r2SCAN+rVV10 predicts that Ge2SeTe [Pmn21] has a mean electron mass of 0.36 m_e.